We ran ωB97M-V//r2SCAN+rVV10 on C₂H₄ adsorbed on monolayer WSe₂ (freestanding) (adsorbed without dissociation, 0.66/nm²) (remark: not checked against measurements) and found that its adsorption energy (negative if bound) is -0.23 eV.

When F-43m GaAs containing 3.4×10²⁰ cm⁻³ of Pb_Ga defects (1.56% of Ga sites) (regularly spaced neutral dopants, constrained to the pristine r2SCAN cell, no SO coupling) is calculated with LAK on r2SCAN geometries (remark: not checked against measurements; its carriers are neither clearly free nor bound), the calculated mean energy of the majority-spin impurity band in the gap (above the valence band edge) is 1.26 eV, the calculated bottom of the majority-spin impurity band in the gap (above the valence band edge) is 0.90 eV, the calculated top of the majority-spin impurity band in the gap (above the valence band edge) is 1.35 eV, the filling of the majority-spin impurity band in the gap is 94 %, the share on Pb of the majority-spin impurity band in the gap is 27 % and the share on Pb's neighbors of the majority-spin impurity band in the gap is 46 %.

When an O atom (bonded to 3 Zr at 1.99 to 2.12 Å; 2.6 Å from the defect's centre; 1.5 Å into the amorphous ZrO2 from the interface) at an O vacancy (charge +2; 1.9 Å into the amorphous ZrO2 from the interface) in a stack of a-ZrO₂/a-Al₂O₃ stack is calculated with HSE06 ΔSCF (remark: atoms' shifts narrowly missed their lab check; one small model of the interface; includes a wider rearrangement of the stack; atoms move off their sites; the defect has rebonded away from its first site), the core-level O 1s binding-energy shift (relative to the same atom without the defect) is 0.36 eV.

We ran r2SCAN+rVV10 on WF6 adsorbed on bare WC(0001), ending in W (coverage 1.14 per nm², reacted: split into WF4 (on W) and 2 × F (on W), 2 W-F bonds opened) (remark: this method missed its lab check; other products may be lower) and found that its reactive adsorption energy from the gas (negative if exothermic) is -3.30 eV.

We ran harmonic transition-state theory on RPBE//rev-vdW-DF2 on the reaction NiCp(NO)* → Ni(NO)* + (Cp)* on Ni/Si-terminated NiSi(111) precovered with 2.6 N(CH3)2 per nm² (1.16 nm² cell) (remark: the layer rearranges into a higher form than its reference, and a lower one may exist; an adsorbed state may be short-lived; the path may rise further; only an estimate, as no saddle converged; may be too fast, as any rise to the separated fragments isn't counted; the reactant is unbound in this method, so this means little) and found that its log10 of the forward rate constant in s⁻¹ (200 °C) is -4.7, its log10 of the forward rate constant in s⁻¹ (300 °C) is -1.7 and its log10 of the forward rate constant in s⁻¹ (400 °C) is 0.4.

When the aqueous cleavage of the Si-P bond of SiH2(OH)-PH2 (a cluster model of phosphorus-doped silicon) by acid hydrolysis with H3O⁺ (1 M etchant, +3 explicit H2O, direct reaction, no adduct formed) is calculated with ωB97M-V/SMD//B3LYP-D4 (remark: this method missed its lab check; no saddle was found, so a constrained structure stands in for it; probably too high, as the hydronium must stay beside the bond), the electronic energy of the second transition state relative to the separated reactants (Si-O forms, Si-P breaks and H transfer) is 9.3 kJ/mol.

When the third intermediate in the aqueous cleavage of the Si-N bond of Si(NH2)2(OH)-NHSiH3 (a cluster model of silicon nitride) by OH⁻ (6 further explicit waters, etchant at 1 mol/L, associative path; at this point: adduct) is calculated with B3LYP-D4/C-PCM, the Si-N distance (bond to the leaving group) is 1.747 Å.

When a Ga atom (bonded to 4 O; 3.05 Å from the defect) at interstitial H (charge -1; as H on metal; nearest metals Ga at 1.9 Å, In at 1.9 Å, Ga at 3.0 Å, Ga at 3.2 Å and Ga at 3.5 Å) in amorphous In-Ga-O with In:Ga = 1:5 is calculated with r²SCAN (remark: not checked against measurements; a learned potential made the glass; usually not the lowest form at this charge; without the cell's charged background, about 0.2 eV higher per unit of positive charge; with the core hole its sign may differ), the initial-state Ga 1s binding-energy shift (relative to its element's mean in the defect-free film) is 0.31 eV and the initial-state Ga 1s binding-energy shift (relative to the same atom without the defect) is 0.54 eV.

We ran RPBE at r2SCAN's lattice on the magnesium–phosphorus complex (MgSi–PSi) in 4H-carborundum in P6₃mc, no. 186 (4H polytype, charge -1, C1 symmetry, local vibrational mode: the highest of 2, mostly of atoms other than the defect's P) (remark: may lie within the host's longitudinal optical band) and found that its harmonic wavenumber is 959 cm-1.

When gaseous IrO3 (name: iridium trioxide) is calculated with binary-encounter-Bethe (BEB) theory on G0W0 levels//ωB97X-D3(BJ) (remark: not checked against measurements), the total electron-impact ionization cross section at 12 eV is 0.0581 Å², the total electron-impact ionization cross section at 15 eV is 0.674 Å², the total electron-impact ionization cross section at 20 eV is 2.44 Å², the total electron-impact ionization cross section at 30 eV is 5.29 Å², the total electron-impact ionization cross section at 50 eV is 8.05 Å² and the total electron-impact ionization cross section at 70 eV is 8.98 Å².

When the reaction Mo(acac)* + O* → Mo* + CH3C(O)2CHC(CH3)O* on Mo(111) (acac: acetylacetonate) is calculated with RPBE//rev-vdW-DF2 (remark: the saddle is only one stage's, and another may be higher; DFT didn't follow the whole path), the activation barrier from the separately adsorbed reactants is 1.48 eV.

When an overlayer of NO on Al-terminated NiAl(100) (simulation cell of 1.0 nm² in the surface plane) is calculated with optB88-vdW//rev-vdW-DF2 (remark: not checked against measurements; at best metastable in rev-vdW-DF2; lies above a mixture of thinner and denser layers in rev-vdW-DF2), the mean adsorption energy per adsorbate (negative if bound) (10.0 per nm²) is -3.52 eV.

We ran HSE06-D3//r2SCAN+rVV10 on SiH2Cl2 adsorbed on hydroxylated tetragonal SrTiO3(001), SrO-ended, with 3.3 OH that bridge two Sr and 3.3 lattice OH per nm² (coverage 0.83 per nm², intact) (remark: not checked against measurements; partly dissociated, with a bond stretched by over 18%; the real surface's reconstruction is left out; the surface is metastable, as it has a lower form; at best metastable, as a reacted form is lower in r2SCAN+rVV10; a bond of the surface opens) and found that its adsorption energy (negative if bound) is -2.81 eV.

When an N atom (in N2O; bonded to N, and to C of the surface) of reacted N2O (turned into CH3N2O (with CH3 from the slab, on Si)) on CH₃–Si(111) with 100% coverage of the atop sites (at a coverage of 0.87/nm²) is calculated with HSE06 ΔSCF on r2SCAN+rVV10 geometries (remark: other products may be lower; less sure, as electrons probably drifted into a level that the hole pulls down), the core-level N 1s binding energy (from the vacuum level of the adsorbate-free surface, calibrated to one measured line) is 403.77 eV.

We ran harmonic transition-state theory on optB88-vdW//rev-vdW-DF2 on the reaction Ru(PhEt)(chd)* → Ru(chd)* + PhEt* on Ru(10-15) precovered with 11.8 H per nm² (1.69 nm² cell, PhEt: ethylbenzene, chd: 1,3-cyclohexadiene) (remark: the same calculation in rev-vdW-DF2 missed its lab check on clean surfaces' barriers; an adsorbate's ring lies on the surface, and has nearly left its metal; the barrier may be too high, as the path starts above the reactants' lowest state; may be too fast, as any rise to the separated fragments isn't counted) and found that its log10 of the forward rate constant in s⁻¹ (200 °C) is 8.8, its log10 of the forward rate constant in s⁻¹ (300 °C) is 9.6 and its log10 of the forward rate constant in s⁻¹ (400 °C) is 10.1.

We ran GGA-PBEsol on O interface diffusion at the W(110) ∥ TiN(111) CSL interface (N termination) (14:13 surface unit cells, twist angle 0.8°, in-plane strain in TiN of 0.8% and -2.2%) (remark: the same calculation in r2SCAN missed its lab check; an idealized interface) and found that its migration barrier of the interstitial O (along [-111]) is 1.87 eV and its migration barrier of the interstitial O (along [1-12]) is 1.87 eV.

When the removal of one surface atom as AsBr3(g) on initially bare GaAs(110) surface at HBr coverage of 4.4 nm⁻² (lateral cell area of 1.35 nm²) is calculated with r2SCAN+rVV10 (remark: not checked against measurements; an upper bound), the removal energy (at the easiest site found, with any ligands taken from the surface) is 6.28 eV.

When Br bound to the N vacancy in tantalum(III) nitride (TaN) in P-62m, no. 189 (Br with 5 Ta and 6 N neighbors) is calculated with PBEsol on rescaled r2SCAN geometries (remark: not checked against measurements; the small cell strains the interstitial, raising its energy), the binding energy of interstitial Br to the vacancy (positive if they attract, without zero-point energy) is 3.46 eV and the binding energy of interstitial Br to the vacancy (positive if they attract, with zero-point energy from r2SCAN) is 3.46 eV.

We ran r2SCAN+rVV10//rev-vdW-DF2 on the reaction Rh(acac)(cod)(g) + 67/6 O3(g) → Rh(s) + 13 CO2(g) + 19/2 H2O(g) (acac: acetylacetonate, cod: 1,5-cyclooctadiene) (remark: this method missed its lab check, putting depositions too far uphill) and found that its electronic reaction energy is -88.31 eV, its reaction free energy with each gas at 1 bar (200 °C) is -95.07 eV, its reaction free energy with each gas at 1 bar (300 °C) is -96.55 eV and its reaction free energy with each gas at 1 bar (400 °C) is -98.01 eV.

We ran ωB97M-V/C-PCM//B3LYP-D4 with no outer waters and a literature proton hydration energy on the aqueous equilibrium [Pb(C2H3O2)(H2O)3]⁺ ⇌ [Pb(C2H3O2)(OH)(H2O)] + H2O + H⁺ (ligand, in any protonation state: acetate) (remark: the same calculation in ωB97M-V/SMD missed its lab check) and found that its pKa at 25 °C is 4.9.

We ran r2SCAN+rVV10 on cation-deficient wurtzite Zn₀.₆₇Mg₀.₃₃O with 4.17% of cation sites vacant to compensate Ti on 4.17% of cation sites (stress-free, Zn₂₈Mg₁₆Ti₂O₄₈ SQS supercell, one configuration) (remark: the same calculation in HSE06 missed its lab check) and found that its calculated band gap (counting any defect levels) is 2.12 eV.

We ran RPBE//r2SCAN+rVV10 on the ligand transfer F* + Sn(acac)2 → acac* + SnF(acac), which hands acac to the added Hf atom (originally bonded to 6 F) on HfF₄(100) with one added HfF₄ unit (lateral cell area of 1.52 nm²) (remark: r2SCAN+rVV10 missed its lab check on barriers; a lower path may exist) and found that its activation barrier (from the adsorbed state) is 0.05 eV, its transition-state energy (relative to the separated reactants) is -0.20 eV and its reverse barrier (from the adsorbed products) is 0.62 eV.

We ran PBEsol (partly with r2SCAN force constants) + T-matrix and Boltzmann transport on arsenic on the hafnium site (AsHf) in monoclinic hafnium(IV) oxide in P2₁/c, no. 14 (+1 charge state, 1 × 10²⁰ defects per cm³, at 300 K within the relaxation time approximation, excluding scattering by free carriers) (remark: the same calculation in r2SCAN missed its lab check on dopants that give free carriers; the defect's scattering is probably a little low; the host's anharmonic force constants fit less well than usual) and found that its phonon frequency (below which 50% of the heat is carried) is 2.1 THz and its phonon mean free path (below which 50% of the heat is carried) is 41 nm.

We ran r2SCAN+rVV10 on rescaled rev-vdW-DF2 geometries on substitutional Ni at the Ti site 0.4 Å below the Si/Ti-terminated TiSi(210) surface (axes b < c < a) (remark: the same calculation in rev-vdW-DF2 missed its lab check on pure metals) and found that its substitution energy (Ni taken from ferromagnetic solid Ni, Ti returned to solid Ti) is 1.03 eV and its segregation energy (from the like site 5.1 Å deep, negative if this site is favored) is -1.39 eV.